Computed values

[HSE06] trigonal Li2SiF6 in P-31m, no. 162: computed band gap = 11.2 eV
[r2SCAN] tetragonal Sr2GeP4 in P-4c2, no. 116: computed band gap = 0.1 eV
[HSE06] Ca2(CN2)Te in C2/m: computed band gap = 2.9 eV
[PBE] tetragonal SrBiO2Br in I4mm, no. 107: computed band gap = 1.9 eV
[HSE06] orthorhombic LiTiVO5 in Aem2, no. 39: computed band gap = 3.9 eV
[r2SCAN+rVV10] tetragonal PaSbTe in I4/mmm, no. 139: computed band gap = 0.0 eV
[HSE06] tetragonal Lu3UN4 in I4/mmm, no. 139: computed band gap = 0.0 eV
[r2SCAN+rVV10] Cs2PbPdCl6 in Fm-3m: computed band gap = 0.7 eV
[HSE06] cubic ordered Cd0.25Zn0.75Te in P-43m, no. 215: computed band gap = 1.9 eV
[r2SCAN+U] monoclinic NiFe5O8 in Cm, no. 8: computed band gap = 0.2 eV
[HSE06] rhombohedral KCd3InO5 in R3m, no. 160: computed band gap = 0.1 eV
[r2SCAN] tetragonal ThIn in I41/amd, no. 141, ISPIN = 1: computed band gap = 0.0 eV
[HSE06] Si2H5O(OH) in P21: computed band gap = 7.0 eV
[LDA] RbPt4Tl in Cm: computed band gap = 0.0 eV
[r2SCAN+rVV10] orthorhombic KCr2O4 in Pmmn, no. 59: computed band gap = 0.0 eV
[HSE06] ScMnH4 in P4/mmm: computed band gap = 0.0 eV